Simulation summary

With DFT (PBE), we obtain for MoNiSi (space group F-43m) a DOS within ~0.2 eV of EF of 0.909 states/eV per atom, a mean magnitude of the group velocity on the Fermi surface of 1.990 10⁵ m/s, a spin polarization near the Fermi level of 24.63 % and a largest local spin magnetic moment μ_spin of 1.050 Bohr magnetons.
Calculations on Pd3PtNi8 (space group No. 12) with DFT (PBEsol) yield a net spin moment of 0.5 μB per atom.
Calculations on InGaO3 (space group No. 8) (-1.5% equibiaxial strain in (100)) with DFT (PBE) yield a maximum distance from Ga to its first-shell neighbors of 2.153 Å and a relative change in the (100) interplanar spacing of 2.631 %.
With HSE06 hybrid DFT, we obtain for ordered Al0.5Ga0.5N (space group No. 156) a calculated direct gap Eg,dir of 4.227 eV.
Calculations on Hf3Al3C5 (space group No. 194) (under 2 GPa pressure) with DFT (PBE) yield a relative volume change of -0.966 %.
With r²SCAN+D3(BJ), we obtain for ordered ZnS0.5Se0.5 (space group No. 156) (under 2 GPa pressure) a volume of 20 Å³/atom.
With revTPSS, we obtain for Mn4HgPb (space group No. 187) (+2.4% biaxial strain in (10-10), no Poisson relaxation) a DOS within ~0.2 eV of EF of 0.845 states/eV per atom, a spin polarization near the Fermi level of 9.99 % and a largest local spin magnetic moment μ_spin of 3.713 Bohr magnetons.
With HSE06 hybrid DFT, we obtain for ScYN2 (space group No. 10) a calculated direct gap Eg,dir of 0.929 eV.
With r2SCAN meta-GGA, we obtain for Na3LiV2O7 (space group No. 20) a net spin moment of 0.0 μB per atom.
With PET-OMat-S (machine-learned potential), we obtain for anti-K2NiF4-type Ca4Sb2O (-3% equibiaxial strain in (001)) a lowest optical-branch frequency at the BZ center (negative for an imaginary mode) of -54.84 cm⁻¹.
With DFT (PBEsol), we obtain for TiNbO4 (space group No. 115) (under 1.5 GPa pressure) a DOS within ~0.2 eV of EF of 0.705 states/eV per atom, a spin polarization near the Fermi level of 83.88 % and a largest local spin magnetic moment μ_spin of 0.353 Bohr magnetons.
With DFT (PBE), we obtain for Mg3SSe2 (space group P3m1) (-1% uniaxial strain along [11-20]) a lowest optical-branch frequency at the BZ center (negative for an imaginary mode) of 48.40 cm⁻¹ and an average ε∞ of 4.451.
Calculations on ordered Si0.25Ge0.75 (space group No. 115) with DFT-LDA yield a formation energy from the elements of 0.0 eV/atom.
Calculations on Al3NP2 (space group P3m1) with DFT (PBE) yield a second-order elastic constant C44 of 44.33 GPa, a Poisson's ratio from the Hill-averaged bulk and shear moduli of 0.287, an empirically predicted hardness HV of 7.299 GPa, a polycrystalline longitudinal sound velocity of 8.004 km s⁻¹, an isotropic aggregate VS of 4.373 km s⁻¹ and a Debye temperature ΘD from the average sound velocity of 562.7 K.
Calculations on RhCo (space group R-3m) (at 4 GPa) with DFT (PBEsol) yield a net spin moment of 1.0 μB per atom.
Calculations on Sn4S3Se4Te (space group P3m1) (+3% uniaxial strain along [0001]) with r²SCAN+D3(BJ) yield a DOS within ~0.4 eV of EF of 0.118 states/eV per atom, a strain energy Es of 1.575 meV atom⁻¹ and a longitudinal stress in uniaxial tension (+) or compression (−) of 0.671 GPa.